Computed values

When MoReS2Te2 (Imm2) is calculated with DFT (r2SCAN), the average DOS within approximately ±0.4 eV of the Fermi level is 0.394 states/eV per atom. When Hf-site Sc in L12 HfIr$_{3}$ (1/8 substitution) is calculated with DFT (PBEsol), the average DOS within approximately ±0.4 eV of the Fermi level is 0.764 states/eV per atom.